Formula & Symmetry & Case & Theory & Remark & Result \\
\hline
V$_4$TaZr & #216 & - & r2SCAN & - & density of states within about 0.4 eV of the Fermi level 1.625 states/eV per atom \\
Ga2Se3 & I41md & neutral Se-on-Ga antisite, 40-atom cell, Ga-rich & LDA & doubtful: it includes the strain energy of another functional's geometry & defect formation energy 3.67 eV \\
Mg2STe & R3m & neutral S interstitial, 64-atom cell, from the pure elements & LDA & doubtful: it includes the strain energy of another functional's geometry & defect formation energy 0.00 eV \\
Zn$_2$AuCaGe & #107 & neutral Ge$_\text{Au}$ center, 25-atom supercell, referenced to the pure elements & rev-vdW-DF2 & doubtful: it includes the strain energy of another functional's geometry & defect formation energy 0.50 eV \\
La5PSb4 & I4/mmm & (001) surface, 15.9 Å film & LDA & - & work function 4.12 eV \\
Ir$_6$FeW & #123 & Pt$_\text{Ir}$ center (site 2 of 2), substituted fraction x = 1/24 & HSEsol & - & density of states within about 0.4 eV of the Fermi level 0.391 states/eV per atom; net spin moment of the cell 0.000 μB; largest spin moment on one atom 3.733 μB \\
Sn$_2$InSb(110) surface & #122 & 7.0 Å thick layer & PBEsol & - & mean distance to the nearest neighbour 2.853 Å; distance between the film's outermost nuclei 5.359 Å; shortest distance between two atoms 2.830 Å \\
InRu$_2$Ta(110) surface & #225 & 8.9 Å thick layer & BEEF-vdW & - & work function 4.60 eV \\